Calculated properties

PrNdW₂N₆ (praseodymium neodymium tungsten nitride) in Pc, (111̄) surface by DFT-r2SCAN → surface formation energy 1.58 J/m²
SrCrF₄ (strontium chromium fluoride) in I4/mcm by r2SCAN+U → shear modulus G 30 GPa, modulus of elasticity in tension 79 GPa
TlGaAl₂As₄ (thallium gallium aluminum arsenide) in I4̄, wavelength: 630, thickness: 600, diameter: 10, bias: 0.5, gap: HSE06, bands: semilocal by AMSET (on r2SCAN's bands) → electron mobility (μe) in the PD 1897.9 cm² V⁻¹ s⁻¹, hole mobility in the photodiode 140.2 cm² V⁻¹ s⁻¹
NaIrB (sodium iridium boride) in P4/nmm by DFT-r2SCAN → density ρ 8.15 g/cc, E_coh 5.06 eV per atom, DOS at the Fermi level 0.17 per eV per atom
magnesium carbodiimide in R3̄m by DD-r2SCANH → computed electronic band gap 6.60 eV
Pb3SbTe2 in P-3m1, start: r²SCAN by G0W0@r2SCAN → τe at 2 eV (G₀W₀) 17.7 fs, inelastic mean free path of electrons at 2 eV from one-shot GW 16.8 nm, G0W0 hole lifetime at 2 eV 3.6 fs, hole IMFP at 2 eV (G0W0) 2.6 nm, inelastic mean free path of electrons at 5 eV from one-shot GW 2.4 nm
Tb5Ge3C in P63/mcm by DFT-r2SCAN → density ρ 8.31 g/cc, energy relative to the most stable decomposition products 31 meV per atom, DOS at the Fermi level 0.76 per eV per atom
Tc₉Ni intermetallic in Amm2 by anisotropic Eliashberg theory in PBEsol → critical temperature within the anisotropic Migdal–Eliashberg formalism 10.2 K
Sc₄GaGe₃O₄ in P4̄m2 by DFT-r2SCAN → density ρ 4.69 g/cc, energy relative to the most stable decomposition products 99 meV per atom, E_coh 5.75 eV per atom, DOS at the Fermi level 0.26 per eV per atom
NiMnO₂ (nickel manganese oxide) in R3̄m, temperature: 300 by r2SCAN+U (remark: without scattering by spins) → lattice thermal conductivity along the most conductive direction at 300 K (BTE, r2SCAN+U) 19.80 W/m-K, average lattice thermal conductivity of the isotopically pure crystal at 300 K (BTE, r2SCAN+U) 18.50 W/m-K, BTE-calculated LTC along the a axis at 300 K using r2SCAN+U 17.52 W/m-K, b-axis κL at 300 K from the phonon BTE with r2SCAN+U 17.52 W/m-K, lattice thermal conductivity along the c axis at 300 K (BTE, r2SCAN+U) 19.80 W/m-K
ScNbO4 in I41md by DFT-r2SCAN → ε∞ 5.20, frequency of the softest optical mode at the Brillouin-zone center 85 cm-1, maximum phonon frequency ω_max at Γ (with NAC) 835 cm-1, average frequency of the IR-active modes 103 cm-1
BeAl₂SiN₄ in I4̄, temperature: 300 by DFT-r2SCAN → κph ∥ c (300 K, BTE, r2SCAN) 124.29 W/m-K